AlHf2NbO8 in Cmm2 by PBEsol (remark: doubtful) -> conduction-band effective mass 1.07 m₀
ScGaAl2N4 in Pm by r2SCAN -> conduction-band effective mass 0.33 m₀
monoclinic Sc₄InAlN₆ in #8 by vdW-DF-cx -> conduction-band effective mass 0.39 m₀
trigonal InGa₃Se₃S in #156 by r2SCAN+D4 -> conduction-band effective mass 0.15 m₀